Computed values

r2SCAN+rVV10 gives InBS3 [P61] a net magnetization of 0.00 μ_B/atom.

r2SCAN+U predicts that BaNi2HfO6 [C2] has a calculated Eg of 1.61 eV.

r2SCAN+rVV10 gives Al2MoSe4 [P1] a calculated Eg of 0.09 eV.

r²SCAN predicts that Ba2HfIrO6 [P63/mmc] has a V/N of 14.4 Å³/atom.

r²SCAN predicts that ordered Ga0.6Al0.4N [Cmc21] has a ΔHf of -1.04 eV atom⁻¹.

r²SCAN gives AlRuO3 [R32] a ρ of 6.18 g cm⁻³, an energy above the convex hull of competing phases of 103 meV per atom and a cohesive energy (E_coh) of 5.77 eV atom⁻¹.

r2SCAN+U+rVV10 predicts that Mn2FeO6 [P-31m] has a ρ of 4.66 g cm⁻³ and an energy above the convex hull of competing phases of 173 meV per atom.

r2SCAN+rVV10 gives ZnFeAl2Te6 [P2] a V/N of 28.9 Å³/atom.

r²SCAN predicts that Ir4Ge3 [P21/m] has a ρ of 15.03 g cm⁻³, an energy above the convex hull of competing phases of 50 meV per atom, a cohesive energy (E_coh) of 5.97 eV atom⁻¹ and a total DOS at the Fermi energy of 0.59 per eV per atom.

r²SCAN gives a SrO2(01-1) slab [P1] (remark: may be polar) a surface formation energy of 0.50 J m⁻².

r2SCAN+rVV10 predicts that CoCu2GeAs3 [Imm2] has a net magnetization of 0.00 μ_B/atom.

r²SCAN gives La2TiAu4O2 [Pnma] a ρ of 10.73 g cm⁻³, an energy above the convex hull of competing phases of 38 meV per atom, a cohesive energy (E_coh) of 5.29 eV atom⁻¹ and a total DOS at the Fermi energy of 0.50 per eV per atom.

HSE gives Li3RuO4 [P2/c] a calculated Eg of 2.82 eV.

r²SCAN gives PdHf2O6 [P42/mnm] a ΔHf of -2.60 eV atom⁻¹.

r²SCAN predicts that Ti4Cr2AlSn [P-4m2] has a compression modulus of 107 GPa.

r²SCAN predicts that ScSi [Cmcm] has a ρ of 3.19 g cm⁻³, an energy above the convex hull of competing phases of 107 meV per atom, a cohesive energy (E_coh) of 5.11 eV atom⁻¹ and a total DOS at the Fermi energy of 0.50 per eV per atom. In the lab, ScSi (CrB type, Cmcm) shows a density of 3.36 g/cm³.

a learned potential, quasi-harmonic to first order, on a structure that the potential relaxed and DFT didn't predicts that Ni11Ir [P4/mmm] has a MLIP-predicted c-axis CTE at room temperature of 8.4 ×10⁻⁶ K⁻¹.

r²SCAN gives Nb3Tc [Fm-3m] a V/N of 16.8 Å³/atom.

r²SCAN gives AgFeS2 [Pna21] a ΔHf of -0.44 eV atom⁻¹.

r²SCAN gives CoPd7Ga4 [Pm] a maximum on-site magnetic moment of 1.75 μB, a μ0M of 0.00 T, a magnitude of the spin polarization at the Fermi level of 0.00 % and an E(lowest non-FM order) − E(FM) of -11 meV per magnetic atom.

r2SCAN+rVV10 gives Co2NiCu3As3 [P4/nmm] a V/N of 12.9 Å³/atom.

HSE predicts that Cd3Pt(OH)6F2 [C2/m] has a calculated minimum vertical gap between the valence and conduction bands of 3.34 eV and a calculated band-gap energy (incl. SOC) of 3.09 eV.

r2SCAN+rVV10 gives ZnBeSe2 [P-4m2] a V/N of 19.7 Å³/atom.

r2SCAN+rVV10 predicts that AlCrGeSe5 [P21/c] has a net magnetization of 0.00 μ_B/atom.

r²SCAN gives CrNi2Ir [I4/mmm] (remark: the magnetic order is undecided) a net magnetization of 0.68 μ_B/atom.

r2SCAN+rVV10 gives GaGe2Sb [I-42d] a calculated Eg of 0.00 eV.

r²SCAN gives AuScO [P-1] a ΔHf of -2.32 eV atom⁻¹.

r²SCAN gives Sc2TaC2 [P-3m1] a shear modulus of elasticity of 88 GPa and a tensile modulus of 218 GPa.

r2SCAN+U gives CuO [Pbcm] a calculated minimum vertical gap between the valence and conduction bands of 1.76 eV.

r²SCAN predicts that Cs5Ge2TeS6 [P-1] has a compression modulus of 14 GPa.

r²SCAN gives BaZnSb2O5 [Pbcm] a net magnetization of 0.00 μ_B/atom.

r²SCAN gives MgSe [Pnma] an energy above the convex hull of competing phases of 63 meV per atom.